DFT results

Calculations on the magnesium metastannate(01-15) surface (R3c, #161) with r²SCAN (remark: may be polar) yield a surface energy of 1.9 J/m2.
With r²SCAN, we obtain for the Cr3Si-type Nb3Si(100) surface a surface energy of 2.3 J/m2.
Calculations on the erbium monosilicide(001) surface (Cmcm, #63) with r2SCAN+rVV10 yield a surface energy of 1.5 J/m2.
Calculations on the IrTa8(110) surface (I4/mmm, #139) with r2SCAN+rVV10 yield a surface energy of 2.9 J/m2.
With r²SCAN, we obtain for the Zn2MgSe3(100) surface (Cmc21, #36) a surface energy of 0.4 J/m2.
With r2SCAN+rVV10, we obtain for the In2Sb4S9(01-12) surface (P-3c1, #165) a surface energy of 0.3 J/m2.
Calculations on the Tl5Pd2Na5(20-1) surface (C2/m, #12) with r²SCAN (remark: perhaps lowered by a distortion) yield a surface energy of 0.2 J/m2.
With r2SCAN+rVV10, we obtain for the (10-1) surface of Ba5Bi2O2 (Cc) (remark: perhaps lowered by a distortion) a surface energy of 0.6 J/m2.
Calculations on the (101) surface of MgHgSe2 (I-42d) with r2SCAN+rVV10 yield a surface energy of 0.6 J/m2.
Calculations on the Sn4Pd15Hf(112) surface (P4/mmm, #123) with r2SCAN+rVV10 yield a surface energy of 1.9 J/m2.
With r²SCAN, we obtain for the (100) surface of Sr2IrO4 (I4/mmm) a surface energy of 1.0 J/m2.
Calculations on the (20-1) surface of ZrNbO4 (C2/m) with r2SCAN+rVV10 yield a surface energy of 1.1 J/m2.
Calculations on the TaLaNaKO5(112) surface (P4/nmm, #129) with r²SCAN yield a surface energy of 0.7 J/m2.
With r²SCAN, we obtain for the V2NbC2(0001) surface (R-3m, #166) a surface energy of 2.3 J/m2.
With r²SCAN, we obtain for the Fe5Si2B(110) surface (I4/mcm, #140) a surface energy of 2.2 J/m2.
With r²SCAN, we obtain for the CdAu3(211) surface (Pm-3m, #221) a surface energy of 0.9 J/m2.